compound	symmetry	theory	result
intermetallic Y2Ru3Pt	#166	PBEsol	stiffness matrix element C33 296.1 GPa; stiffness matrix element C44 78.82 GPa; polycrystalline Poisson's ratio ν (Hill average) 0.340; polycrystalline P-wave velocity 5.066 km s⁻¹; transverse elastic wave velocity in the polycrystal 2.495 km s⁻¹; θD^el 321.5 K
vanadium selenide V3Se2	#139	rVV10	stiffness matrix element C33 68.01 GPa; stiffness matrix element C44 8.92 GPa; polycrystalline Poisson's ratio ν (Hill average) 0.288
ordered Mg0.5Hg0.5Si0.5Ge0.5P2	#82	PBEsol	stiffness matrix element C33 99.46 GPa; stiffness matrix element C44 47.35 GPa; highest Γ-point phonon frequency of the simulation cell 466.2 1/cm; mixing enthalpy with respect to I-4 MgHgSi2P4 and I-4 MgHgGe2P4 -0.143 meV per atom; polycrystalline Poisson's ratio ν (Hill average) 0.298; polycrystalline P-wave velocity 5.316 km s⁻¹
intermetallic SrLaAg2Ga2	#164	HSE06	stiffness matrix element C33 52.84 GPa; stiffness matrix element C44 15.65 GPa; polycrystalline Poisson's ratio ν (Hill average) 0.317; polycrystalline P-wave velocity 3.325 km s⁻¹; transverse elastic wave velocity in the polycrystal 1.722 km s⁻¹; θD^el 194.9 K
Zr2CSb	#194	PBEsol	stiffness matrix element C33 243.9 GPa; stiffness matrix element C44 110.2 GPa; polycrystalline Poisson's ratio ν (Hill average) 0.307; polycrystalline P-wave velocity 5.530 km s⁻¹; transverse elastic wave velocity in the polycrystal 2.918 km s⁻¹; θD^el 374.2 K
lithium gallium sulfide LiGaS2	#122	PBEsol	stiffness matrix element C33 64.49 GPa; stiffness matrix element C44 33.81 GPa; polycrystalline Poisson's ratio ν (Hill average) 0.301; polycrystalline P-wave velocity 5.055 km s⁻¹; transverse elastic wave velocity in the polycrystal 2.699 km s⁻¹; θD^el 332.3 K
intermetallic Nb2NiAl3	#166	PBEsol	stiffness matrix element C33 317.3 GPa; stiffness matrix element C44 110.6 GPa; polycrystalline Poisson's ratio ν (Hill average) 0.226; polycrystalline P-wave velocity 7.194 km s⁻¹; transverse elastic wave velocity in the polycrystal 4.279 km s⁻¹; θD^el 576.6 K
Sc3As2	R-3m	PBEsol	stiffness matrix element C33 114.9 GPa; stiffness matrix element C44 22.60 GPa; polycrystalline Poisson's ratio ν (Hill average) 0.317; polycrystalline P-wave velocity 4.903 km s⁻¹; transverse elastic wave velocity in the polycrystal 2.538 km s⁻¹; θD^el 301.9 K
Zr2Zn2GaAl	P-6m2	HSE06	stiffness matrix element C33 173.2 GPa; stiffness matrix element C44 103.3 GPa; polycrystalline Poisson's ratio ν (Hill average) 0.205; polycrystalline P-wave velocity 5.899 km s⁻¹; transverse elastic wave velocity in the polycrystal 3.593 km s⁻¹; θD^el 456.0 K
molybdenum vanadium carbide Mo4V2C3	#157	HSE06	stiffness matrix element C33 514.5 GPa; stiffness matrix element C44 139.9 GPa; polycrystalline Poisson's ratio ν (Hill average) 0.254; polycrystalline P-wave velocity 7.893 km s⁻¹; transverse elastic wave velocity in the polycrystal 4.532 km s⁻¹; θD^el 660.4 K
zirconium tin telluride ZrSn3Te8	#166	HSE06+D3(BJ)	stiffness matrix element C33 62.86 GPa; stiffness matrix element C44 10.50 GPa; polycrystalline Poisson's ratio ν (Hill average) 0.346
BSi2P	#122	PBEsol	stiffness matrix element C33 219.6 GPa; stiffness matrix element C44 116.4 GPa; polycrystalline Poisson's ratio ν (Hill average) 0.190; Vickers hardness predicted by an empirical model 14.60 GPa; polycrystalline P-wave velocity 9.674 km s⁻¹; transverse elastic wave velocity in the polycrystal 5.988 km s⁻¹
ZrPd2Si2	I4/mmm	PBEsol	stiffness matrix element C33 285.1 GPa; stiffness matrix element C44 66.10 GPa; polycrystalline Poisson's ratio ν (Hill average) 0.346; polycrystalline P-wave velocity 5.787 km s⁻¹; transverse elastic wave velocity in the polycrystal 2.807 km s⁻¹; θD^el 376.2 K
calcium barium bromide CaBa2Br6	#166	rVV10	stiffness matrix element C33 14.73 GPa; stiffness matrix element C44 8.86 GPa; polycrystalline Poisson's ratio ν (Hill average) 0.335
intermetallic PdCu2Ag	#123	r2SCAN	stiffness matrix element C33 155.4 GPa; stiffness matrix element C44 79.25 GPa; polycrystalline Poisson's ratio ν (Hill average) 0.372; polycrystalline P-wave velocity 4.460 km s⁻¹; transverse elastic wave velocity in the polycrystal 2.013 km s⁻¹; θD^el 281.6 K
silver aluminum selenide AgAlSe2	#115	PBEsol	stiffness matrix element C33 85.57 GPa; stiffness matrix element C44 22.76 GPa; polycrystalline Poisson's ratio ν (Hill average) 0.369; polycrystalline P-wave velocity 4.133 km s⁻¹; transverse elastic wave velocity in the polycrystal 1.885 km s⁻¹; θD^el 219.0 K
TaNbSiC3	P3m1	HSE06	stiffness matrix element C33 404.8 GPa; stiffness matrix element C44 43.86 GPa; polycrystalline Poisson's ratio ν (Hill average) 0.329; polycrystalline P-wave velocity 6.691 km s⁻¹; transverse elastic wave velocity in the polycrystal 3.381 km s⁻¹; θD^el 482.9 K
intermetallic Y3PdZn2	#164	HSE06	stiffness matrix element C33 121.4 GPa; stiffness matrix element C44 32.32 GPa; polycrystalline Poisson's ratio ν (Hill average) 0.291; polycrystalline P-wave velocity 4.329 km s⁻¹; transverse elastic wave velocity in the polycrystal 2.350 km s⁻¹; θD^el 276.4 K
ScIrSi3	I4mm	PBEsol	stiffness matrix element C33 258.8 GPa; stiffness matrix element C44 41.28 GPa; polycrystalline Poisson's ratio ν (Hill average) 0.362; polycrystalline P-wave velocity 5.409 km s⁻¹; transverse elastic wave velocity in the polycrystal 2.514 km s⁻¹; θD^el 334.2 K
intermetallic SrLiCu2	#166	PBEsol	stiffness matrix element C33 71.88 GPa; stiffness matrix element C44 14.89 GPa; free-carrier plasma energy averaged over all directions 4.582 eV; ħω_p,ab 4.963 eV; Drude plasma energy ħω_p along the c axis 3.705 eV; product of resistivity and electron mean free path, averaged over directions 16.76 10⁻¹⁶ Ω m²
AgPbTeF	#129	PBEsol	stiffness matrix element C33 65.09 GPa; stiffness matrix element C44 26.23 GPa; polycrystalline Poisson's ratio ν (Hill average) 0.336; polycrystalline P-wave velocity 3.168 km s⁻¹; transverse elastic wave velocity in the polycrystal 1.574 km s⁻¹; θD^el 188.3 K
niobium tin sulfide Nb3SnS8	#164	HSE06+D3(BJ)	stiffness matrix element C33 60.63 GPa; stiffness matrix element C44 22.44 GPa; highest Γ-point phonon frequency of the simulation cell 361.2 1/cm; polycrystalline Poisson's ratio ν (Hill average) 0.167
HfNbO4	I-4m2	AM05	stiffness matrix element C33 158.8 GPa; stiffness matrix element C44 23.99 GPa; polycrystalline Poisson's ratio ν (Hill average) 0.429; polycrystalline P-wave velocity 5.540 km s⁻¹; transverse elastic wave velocity in the polycrystal 1.952 km s⁻¹; θD^el 278.2 K
InB3P2Sb2	P3m1	PBEsol	stiffness matrix element C33 255.6 GPa; stiffness matrix element C44 54.00 GPa; polycrystalline Poisson's ratio ν (Hill average) 0.255; Vickers hardness predicted by an empirical model 8.508 GPa; polycrystalline P-wave velocity 5.694 km s⁻¹; transverse elastic wave velocity in the polycrystal 3.265 km s⁻¹